Simulation summary

the aqueous oxidation of the Si-Ge bond of SiH2F-GeH3 (a cluster model of SiGe) by H2O2 (3 further explicit waters, etchant at 1 mol/L, multistep oxidation) was studied in DLPNO-CCSD(T)/CBS//B3LYP-D4 plus ωB97M-V/SMD solvation (remark: this method missed its lab check; ωB97M-V's barriers for Ge and SiGe are far above those from measured etch rates), where its Gibbs free energy barrier at 25 °C (largest rise from the reactants or any preceding minimum) equals 84.6 kJ/mol and its log10 of the reaction rate per bond in 1/s from the Eyring equation at 25 °C with 1 M etchant equals -2.0.

the cleavage of the In–Sb bond by HF in water for the InCl2(H2O)-SbH2 cluster model of InSb (plus 3 explicit H2O, etchant conc. 1 M, route beginning with attachment of the incoming group to the metal) was studied in PBE0-D3(BJ)/SMD//B3LYP-D4 (remark: this method missed its lab check; the metal has fewer neighbors than in many solids, so may react far more easily than its film; the metal may hold too few waters; ωB97M-V's barriers on metals are below measured ones), where its Gibbs free energy barrier at 25 °C (largest rise from the reactants or any preceding minimum) equals 95.5 kJ/mol and its log10 of the reaction rate per bond in 1/s from the Eyring equation at 25 °C with 1 M etchant equals -3.9.

Within LC-ωPBE-D3(BJ)/SMD//B3LYP-D4, the Ge(SiH3)2(OH)-GeH3/H2O etch reaction (SiGe cluster model, Ge-Ge bond breaking, aqueous) (associative pathway in pure water, 3 extra explicit H2O) (remark: this method missed its lab check; ωB97M-V's barriers for Ge and SiGe are far above those from measured etch rates) is found to have a Gibbs free energy barrier at 25 °C (largest rise from the reactants or any preceding minimum) of 158.8 kJ/mol and a log10 of the Eyring rate constant per bond (s⁻¹) in pure water at 25 °C of -15.0.

Within LC-ωPBE-D3(BJ)/SMD//B3LYP-D4, the aqueous cleavage of the Si-O bond of Si(OH)2-O in the ring Si(OH)2O(SiH2O) (a cluster model of strained SiO2) by water (3 further explicit waters, in pure water, an alternative to the lowest path found, associative path) (remark: this method missed its lab check) is found to have a Gibbs free energy barrier at 25 °C (largest rise from the reactants or any preceding minimum) of 31.4 kJ/mol.

Within ωB97M-V/C-PCM//B3LYP-D4, the aqueous reaction in which water splits the Si-O bond of the Sn-silicate cluster Si(OH)3-OSn(OH)3 (associative pathway in pure water, 3 extra explicit H2O) (remark: this method missed its lab check; the metal has fewer neighbors than in many solids, so may react far more easily than its film; the metal may hold too few waters; forms with a further bridge, which can be much lower, were left out) is found to have a Gibbs free energy barrier at 25 °C (largest rise from the reactants or any preceding minimum) of 67.2 kJ/mol and a log10 of the Eyring rate constant per bond (s⁻¹) in pure water at 25 °C of 1.0.

the cleavage of the Ge–Si bond by HF in water for the Ge(GeH3)(SiH3)(OH)-SiH3 cluster model of SiGe (adduct-free direct alternative to the lowest reaction path identified, at 1 M etchant with 3 more explicit waters) was studied in ωB97M-V/SMD//B3LYP-D4 (remark: this method missed its lab check; ωB97M-V's barriers for Ge and SiGe are far above those from measured etch rates), where its Gibbs free energy barrier at 25 °C (largest rise from the reactants or any preceding minimum) equals 157.9 kJ/mol.

Within ωB97M-V/C-PCM//B3LYP-D4, the Si–C cleavage reaction Si(OSiH3)3–CH3 + H2O in aqueous solution (ethylenediamine-assisted, cluster model of low-k OSG) (3 extra explicit H2O, [etchant] = 1 M, associative pathway) (remark: this method missed its lab check) is found to have a Gibbs free energy barrier at 25 °C (largest rise from the reactants or any preceding minimum) of 157.7 kJ/mol and a log10 of the reaction rate per bond in 1/s from the Eyring equation at 25 °C with 1 M etchant of -14.8.

Within ωB97M-V/C-PCM//B3LYP-D4, the aqueous cleavage of the Si-N bond of Si(NH2)3-NHSi(NH2)3 (a cluster model of silicon nitride) by HF with H3O⁺ (3 further explicit waters, etchant at 1 mol/L, its parts already together, associative path) (remark: this method missed its lab check; probably overstates the barrier, as another protonated group would leave first; ωB97M-V's Si-N barriers are far below those from measured etch rates) is found to have a Gibbs free energy barrier at 25 °C (largest rise from the reactants or any preceding minimum) of 59.3 kJ/mol and a log₁₀(k_TST/s⁻¹) per bond (25 °C, [preassociated etchant] = 1 M) of 2.4.

HF-induced Ge-H cleavage in GeH(GeH3)2-H (Ge cluster model, aqueous) (1 M etchant, +3 explicit H2O, direct reaction, no adduct formed) was studied in DLPNO-CCSD(T)/CBS//B3LYP-D4 plus ωB97M-V/SMD solvation (remark: this method missed its lab check; ωB97M-V's barriers for Ge and SiGe are far above those from measured etch rates), where its Gibbs free energy barrier at 25 °C (largest rise from the reactants or any preceding minimum) equals 168.3 kJ/mol and its log10 of the reaction rate per bond in 1/s from the Eyring equation at 25 °C with 1 M etchant equals -16.7.

the wet-etch step in which aqueous H2F3⁻ breaks the Si-O bond of the SiO2 cluster model Si(OH)3-OSiH3 (3 extra explicit H2O, [etchant] = 1 M, associative pathway) was studied in ωB97M-V/SMD//B3LYP-D4 (remark: this method missed its lab check), where its Gibbs free energy barrier at 25 °C (largest rise from the reactants or any preceding minimum) equals 45.7 kJ/mol, its log10 of the reaction rate per bond in 1/s from the Eyring equation at 25 °C with 1 M etchant equals 4.8 and its log k_2 (Eyring, per bond, k_2 in M⁻¹ s⁻¹, 25 °C, infinite dilution) equals 4.8.

Within ωB97M-V/SMD//B3LYP-D4, the aqueous oxidation of the Si-Si bond of SiH3-SiH3 (a cluster model of silicon) by H2O2 with HF (3 further explicit waters, etchant at 1 mol/L, its parts already together, one-step oxidation) (remark: this method missed its lab check) is found to have a Gibbs free energy barrier at 25 °C (largest rise from the reactants or any preceding minimum) of 133.3 kJ/mol and a log₁₀(k_TST/s⁻¹) per bond (25 °C, [preassociated etchant] = 1 M) of -10.6.

Within ωB97M-V/SMD//B3LYP-D4, the aqueous-phase oxidation of SiH2(OH)-SnH3 (a cluster representing SiGeSn) at the Si-Sn bond by the HO2⁻ ion (1 M etchant, +3 explicit H2O, multi-step oxidation) (remark: this method missed its lab check) is found to have a Gibbs free energy barrier at 25 °C (largest rise from the reactants or any preceding minimum) of 39.8 kJ/mol and a log10 of the reaction rate per bond in 1/s from the Eyring equation at 25 °C with 1 M etchant of 5.8.